* MgCdPb2P4 [I-4]: DFT (r2SCAN) V/N 27 Å^3/atom
* ScSb<sub>2</sub>Se<sub>2</sub>S<sub>2</sub>Br [C2/m]: SevenNet-l3i5 (machine-learned potential) ΔE<sub>f</sub> -0.8 eV/atom
* Y<sub>2</sub>CuTe [R3m]: DFT (r2SCAN) basal-plane ρλ 20.82 10⁻¹⁶ Ω m², ρ<sub>0λ</sub> along c 17.27 10⁻¹⁶ Ω m²
* Pd<sub>3</sub>Al [R-3m]: DFT (r2SCAN) density of states within about 0.4 eV of the Fermi energy 0.694 states/eV per atom, highest zone-center phonon frequency of the computed cell 245.3 1/cm
* thortveitite-type indium disilicate: HSE06+BSE n<sub>BSE</sub>(589 nm) 1.822
* LuNbS4 [C2/c]: hybrid DFT (HSE06) V/N 21 Å^3/atom
* TiAu<sub>3</sub> [I4/mmm]: DFT (r2SCAN) density of states within about 0.2 eV of the Fermi energy 0.750 states/eV per atom, average electron speed at the Fermi level 3.686 10⁵ m/s, directionally averaged bare plasma frequency 4.333 eV, basal-plane Drude plasma energy ħω_p 4.588 eV, c-axis unscreened plasma energy 3.774 eV, orientation-averaged ρλ product 10.94 10⁻¹⁶ Ω m²
* chalcopyrite-ordered Ga<sub>2</sub>SbAs: revTPSS calculated VBM–CBM gap 0.3 eV [measured: GaAs0.5Sb0.5 (alloy, F-43m): band gap = 0.81 eV]